Simulation summary

1. orthorhombic Rb2WO(O2)F4 (space group No. 36): r²SCAN+rVV10 heat of formation -2.56 eV per atom
2. monoclinic Ga2SiO5 (space group No. 15): HSE computed band gap 5.37 eV
3. monoclinic LaOSe (space group No. 14): HSE computed band gap 1.58 eV
4. orthorhombic Li2CuI3 (space group No. 36): r²SCAN rigidity modulus 8 GPa, tensile modulus 20 GPa
5. rock-salt TiN(100) (space group No. 225): r²SCAN work function φ 2.74 eV; vs expt.: TiN (Fm-3m): work function = 3.74 eV
6. monoclinic Li2GdSiN3(11-1) (space group No. 12): r²SCAN+rVV10 specific surface energy 0.96 J m⁻²
7. triclinic Ca3Zn3Al10Te20 (space group No. 1): r²SCAN computed minimum direct energy gap 1.97 eV
8. trigonal Mo3N3H(0001) (space group No. 164), terminated at a different atomic plane: r²SCAN specific surface energy 0.76 J m⁻²